DFT (PBEsol) predicts that rhombohedral Al3LuO6 [R3] has a mean electron mass of 0.37 electron masses. DFT (PBE) predicts that Zr3TiO8 [I-42m] (remark: doubtful) has a mean electron mass of 2.77 electron masses. DFT (PBE) predicts that trigonal AlGaInN3 [P3m1] (-2.25% biaxial strain in (0001), no Poisson relaxation) has a mean electron mass of 0.14 electron masses. rev-vdW-DF2 predicts that SnHfO3 [R-3] (-4.5% biaxial strain in the (0001) plane, other dimensions held) has a mean electron mass of 0.99 electron masses. DFT (PBEsol) predicts that monoclinic GeSiO4 [C2] (+2.4% biaxial strain in (001), no Poisson relaxation) has a mean electron mass of 0.58 electron masses. DFT (PBE) predicts that monoclinic MnCdTe2 [Cm] (+1.5% biaxial strain in (001), no Poisson relaxation) has a mean electron mass of 0.13 electron masses. DFT (PBE) predicts that monoclinic GeSi2N4 [Pm] (uniaxial strain ε = -3% along [001]) has a mean electron mass of 0.40 electron masses. DFT (PBE) gives tetragonal Sn2Pb3Se2Te3 [I4mm] (remark: doubtful: the gap is so narrow that the bands may be inverted) a mean electron mass of 0.33 electron masses. rev-vdW-DF2 gives rhombohedral B6N5P [R32] (at a pressure of 1 GPa) a mean electron mass of 0.69 electron masses. DFT-LDA gives monoclinic SnGe7Se8 [Cm] a mean electron mass of 0.22 electron masses. DFT (r2SCAN) gives orthorhombic Zn3CaO4 [Amm2] (-1% (010) biaxial strain) a mean electron mass of 0.27 electron masses. DFT (PBE) gives monoclinic Ge3Hf3N8 [Pm] a mean electron mass of 0.44 electron masses. rev-vdW-DF2 gives Al3B5N8 [Imm2] (at 1.5 GPa) a mean electron mass of 0.91 electron masses. r²SCAN+D4 gives trigonal ZnMg2O3 [P-3m1] a mean electron mass of 0.34 electron masses. DFT (r2SCAN) gives orthorhombic lead metastannate (PbSnO3) [Amm2] a mean electron mass of 0.28 electron masses. WC predicts that monoclinic Al4PAs2Sb [Pm] (remark: doubtful) has a mean electron mass of 0.19 electron masses.